crystal, symmetry, system, method, spectral reflectance at 589 nm [%], refractive index at 589 nm, extinction coefficient k at 589 nm, refractive index at 193 nm, extinction coefficient k at 193 nm, experiment
ZrSi2, Cmcm, +1.5% uniaxial strain along [100], r²SCAN, 52.55, 4.301, 2.856, 1.689, 2.982, unstrained ZrSi2 (Cmcm): refractive index = 3.544